{"compound": "complex formation in aqueous solution according to [Cu(H2O)4]⁺ + N2H4 ⇄ [Cu(N2H4)(H2O)2]⁺ + 2 H2O", "system": "ligand, in any protonation state: hydrazine", "method": "r²SCAN-D4/SMD//B3LYP-D4 with no outer waters", "remark": "the same calculation in ωB97M-V/SMD missed its lab check; the method's mean absolute error on like measurements is 8.8 log units", "log stability constant (log₁₀ K) at 25 °C": 8.9}